First-principles data

crystal & system & method & remark & d(H_ads–Pt_surf), shortest [angstrom] & C–H bond length in the adsorbate [angstrom] & C–Si bond length in the adsorbate [angstrom] & max. Si-H bond length (adsorbate) [angstrom] \\
\hline
SiH₃CH₃ adsorbed on silicon-terminated PtSi(011) (lattice axes b < a < c) with a precoverage of 5.1 F per nm² & supercell area of 1.58 nm² & rev-vdW-DF2 & it may split as it lands & 1.98 & 1.10 & 1.86 & 1.57 \\